Calculated properties

According to DFT (r2SCAN), Sr4La5C18 in P4/mmm has a product of bulk resistivity and electron mean free path of 23.1 10⁻¹⁶ Ω m², a ρλ along the best axis of 14.9 10⁻¹⁶ Ω m², a ρλ figure of merit along the least favorable axis of 32.0 10⁻¹⁶ Ω m² and a majority-minus-minority spin polarisation of the current of 0.00 %.